Simulation summary

According to r²SCAN, Tb$_3$Mg$_{11}$Ru$_2$ intermetallic (P4/mmm, no. 123) (remark: 4f moments left out) has a magnetic moment of 0.00 μB per atom.